Simulation summary

When La6Mg2Ag (C2/m) is calculated with r²SCAN, the bare plasma frequency ωpl is 2.23 eV, the RMS Fermi velocity is 2.43 ×10⁵ m/s, the ρλ is 25.9 ×10⁻¹⁶ Ω m², the lowest free-carrier plasma energy is 2.02 eV, the maximum plasma energy ħω_p is 2.46 eV and the product of resistivity and electron mean free path along the most favourable axis is 22.3 ×10⁻¹⁶ Ω m².
We ran r²SCAN on La₃CuAl (C2/m) and found that its interband part of Im ε(ω) at a photon energy of 3 eV is 9.4 and its interband part of Im ε(ω) at a photon energy of 5 eV is 5.1.
We ran r²SCAN on Ba₂MgPt₄In₃ (P4̄m2) and found that its dip position in the reflection spectrum is 460 nm and its R_min at the reflectivity dip is 41 %.
When Sc₃Rh₂Al₉ (Immm) is calculated with r²SCAN, the atomic volume is 17 Å^3/atom.
We ran r²SCAN on Mg8PtCu2 (C2/m) and found that its total DOS at the Fermi energy calculated with SOC is 0.33 per eV per atom and its SOC-corrected cohesive energy is 2.63 eV atom⁻¹.
When C₁₀H₁₄O₄ (C2) is calculated with r²SCAN+rVV10, the electron effective mass is 5.30 m_0.
We ran r²SCAN+rVV10 on Rb3Y2HfS6 (C2/m) and found that its bare Drude plasma energy is 2.15 eV, its lowest principal unscreened plasma frequency is 1.37 eV, its lowest plasmon frequency is 1.14 eV, its photon-energy span of the clear window above the plasmon is 2.20 eV, its solar absorptance at zero transmittance is 78 % and its T_lum (film thickness 10 nm) is 88 %.
We ran r²SCAN on Y3Au2Ga3 (Cmcm) and found that its formation energy is -0.9 eV atom⁻¹.